First-principles data

formula & symmetry & theory & formation energy [eV per atom] & experiment \\
\hline
alpha'-Sr$_{2}$SiO$_{4}$ & - & DFT-r2SCAN & -3.29 & formation enthalpy -2305 kJ/mol (orthorhombic, 298 K) \\
ThPt2 & I4/mmm & r2SCAN+rVV10 & -1.30 & - \\
Fe1 O3 Sr2 & Immm & DFT-r2SCAN & -2.50 & - \\
Bi3 In1 S6 & R3m & r2SCAN+rVV10 & -0.50 & - \\
Ge7 Sc3 & Cmmm & r2SCAN+rVV10 & -0.49 & - \\
Ge2 Ru3 V2 & R3m & DFT-r2SCAN & -0.41 & - \\
Sc4V23FeGe24 & C2 & DFT-r2SCAN & -0.45 & - \\
Fe4 O32 P7 Sb1 Zn8 & P1 & r2SCANh & -2.04 & - \\
perovskite NdMnO$_{3}$ & - & DFT-r2SCAN & -2.98 & - \\
Al1 In1 Nb6 & Pm$\bar{3}$ & DFT-r2SCAN & -0.14 & - \\
Cu3 Ta1 Te4 & P$\bar{4}$3m & r2SCAN+rVV10 & -0.29 & - \\
N1 Nb1 Zr1 & P4/nmm & DFT-r2SCAN & -1.26 & - \\
Nb$_{2}$CP MAX phase & - & DFT-PBEsol & -0.89 & - \\
Cu2 Mn1 Te3 & Pmmn & r2SCAN+rVV10 & -0.22 & - \\
As1 Cd1 In1 S1 & R3m & r2SCANh & -0.61 & - \\
Cl6 Na3 Sm1 & R3 & r2SCAN+rVV10 & -2.36 & - \\
Au1 Cu1 Hg1 S1 Sn1 Te3 & Cm & r2SCAN+rVV10 & -0.14 & - \\
Cr1 O5 V2 & C2/c & DFT-r2SCAN & -2.59 & - \\
Hg2 Ir2 O7 & Fd$\bar{3}$m & r2SCAN+rVV10 & -0.76 & - \\
Br2 Se1 Sr2 & P$\bar{3}$m1 & r2SCAN+rVV10 & -2.37 & - \\
Bi1 Zr5 & P$\bar{6}$2m & DFT-r2SCAN & -0.10 & - \\
B1 Ga1 Ni2 O5 & Pbam & r2SCAN+U & -1.94 & - \\
O1 Sn3 Zr5 & P6$_{3}$/mcm & DFT-r2SCAN & -1.14 & - \\
Ge1 Se2 & P4$_{2}$/nmc & HSE06+D3 & -0.28 & Ge1 Se2 (phase not stated): formation enthalpy -90 kJ/mol (298 K) \\